vdW-DF-cx predicts that a two-dimensional structure of Ta2WS6 in Cm (2 layers) has a calculated band gap of 0.00 eV. PBEsol gives bct Sn in I4/mmm a density of states within about 0.4 eV of the Fermi level of 0.559 states/eV per atom. PBEsol gives NiIr in P4/mmm a density of states within about 0.4 eV of the Fermi level of 1.432 states/eV per atom. PBEsol predicts that a (111)-oriented surface of K2PtCl6-type Rb2WCl6 (11.4 Å film) has a density of states within about 0.2 eV of the Fermi level of 1.235 states/eV per atom. PBEsol predicts that a (10-10)-oriented surface of NbMo2 in P-3m1 (5.3 Å film) (remark: doubtful: the cells may differ in a second way, such as a distortion that only some of them made, so their differences needn't come from the stated change) has a work function of 4.20 eV. r2SCAN gives Au in Fm-3m a density of states within about 0.4 eV of the Fermi level of 0.306 states/eV per atom. rSCAN predicts that the point defect Sb_S (site 1 of 4) in TaW3S8 in P-6m2 (12.5% Sb) has a density of states within about 0.4 eV of the Fermi level of 0.288 states/eV per atom. PBE gives a (100)-oriented surface of CoNi2Si6 in I4/mmm (5.7 Å film) a mean distance to the nearest neighbour of 2.320 Å, a distance between the film's outermost nuclei of 3.959 Å and a shortest distance between two atoms of 2.286 Å.